Computed values

When (cyclopentadienyl)tris(dimethylamido)hafnium adsorbed on a full inhibitor layer of acetic acid (bound by AcOH + NH2* → C2H3O2* + NH3; 4.3 per nm²) on NH2/NH-terminated amorphous Si3N4 (4.3 NH2/nm², 4.3 NH/nm²) (1.16 nm² cell) is calculated with transition-state theory on HSE06-D3(BJ)//r2SCAN+rVV10 (remark: not checked against measurements; one patch of a glass that a learned potential made; the slab has a lower form; with estimated vibrations), the activation energy of non-dissociative desorption at 250 °C (Arrhenius) is 0.79 eV, the log10(k_des/s⁻¹) for molecular desorption at 150 °C is 9.7, the log10(k_des/s⁻¹) for molecular desorption at 250 °C is 11.5 and the log10(k_des/s⁻¹) for molecular desorption at 350 °C is 12.7.
When Ru-site Al at the [1-10] symmetric tilt Σ3 (111) grain boundary in CsCl-type RuAl (substituting for Ru 1.2 Å from the boundary plane, one antisite atom per 0.62 nm²) is calculated with r2SCAN meta-GGA (remark: not checked against measurements), the bulk-to-segregation-site energy difference for the solute, substitutional in bulk RuAl as reference (negative = exothermic segregation) is -0.53 eV.
We ran transition-state theory on r2SCAN+rVV10 (no better than guessing on published processes) on the initial uptake of MoO2Cl2 after the inhibitor butyltrihydroxysilane (100 Pa; a layer with a one-molecule gap in each cell wherever it stays) on bare TiN(100) versus amorphous Al2O3 with 7.2 OH per nm² (precursor at 10 Pa) (remark: this method missed its lab check on sticking probabilities; first steps on ideal surfaces, not a film's selectivity; one patch of a glass that a learned potential made; the slab has a lower form; this approach missed its lab check on selectivity; uptake on Al2O3 may be too high; uptake on TiN(100) is rough) and found that its log₁₀ of the uptake-rate ratio of TiN(100) to Al2O3 at 250 °C is -0.7.
When MgAg2Zn [Fm-3m] is calculated with r2SCAN + spin-orbit coupling (remark: not checked against measurements), the ballistic conductance per unit area across the (001) plane is 0.845 ×10¹⁵ S/m², the ballistic conductance per unit area across the (110) plane is 0.831 ×10¹⁵ S/m², the ballistic conductance per unit area across the (111) plane is 0.869 ×10¹⁵ S/m² and the direction-averaged specific Sharvin conductance is 0.847 ×10¹⁵ S/m².